compound & case & theory & remark & result \\
\hline
amorphous HfO2 with 6.7 OH per nm² & reaction O-H* + Y(MeCp)3 → O-Y(MeCp)2* + MeCpH (Y(MeCp)3 = tris(methylcyclopentadienyl)yttrium) at a full inhibitor layer of butanethiol (bound by BuSH + OH* → C4H9S* + H2O; 3.3 per nm²), 1.19 nm² cell & ωB97M-V//r²SCAN+rVV10 & not checked against measurements; a spectator ligand has slipped on or left its metal; a surface atom is drawn up, over an unknown barrier; one patch of a glass that a learned potential made & reaction energy to the adsorbed products, relative to the separated reactants 0.74 eV \\
clean W(110) surface & MoCl5 adsorbed on a full inhibitor layer of butanethiol (bound by BuSH → C4H9S* + ½ H2; 6.1 per nm²), 1.48 nm² cell & transition-state theory on optB88-vdW//r²SCAN+rVV10 & not checked against measurements; each molecule is taken to wait as the bound ion; the adsorbed precursor is ionized, so this holds only at about one per cell; with estimated vibrations & Arrhenius E$_{des}$ for intact molecular desorption at 400 °C 1.36 eV; 250 °C rate constant for desorption as the intact molecule, as log10(k/s⁻¹) 3.7; 400 °C rate constant for desorption as the intact molecule, as log10(k/s⁻¹) 6.6; 550 °C rate constant for desorption as the intact molecule, as log10(k/s⁻¹) 8.5 \\
pristine (100) surface of TiN & reaction [C4H9S]* + RuCpEt(CO)2 → [C4H9S]Ru(C5H5)Et(CO)* + CO (RuCpEt(CO)2 = dicarbonyl(cyclopentadienyl)(ethyl)ruthenium) at a full inhibitor layer of butanethiol (bound by BuSH → C4H9S* + ½ H2; 5.6 per nm²), 1.78 nm² cell & r²SCAN+rVV10 & not checked against measurements; from a constrained structure, not a true saddle; the reference layer relaxed to a lower form & energy of the transition state with respect to the separated reactants 4.92 eV \\
Ru(0001) precovered with one monolayer of H in threefold fcc hollows & reaction Ru(dmbd)(CO)3 → Ru(dmbd)(CO)2* + CO* (Ru(dmbd)(CO)3 = tricarbonyl(2,3-dimethylbutadiene)ruthenium), 1.01 nm² cell & r²SCAN+rVV10 & this method missed its lab check on barriers; the saddle may be that of another motion & barrier height measured from the adsorbed state 0.90 eV; energy of the transition state with respect to the separated reactants 0.21 eV \\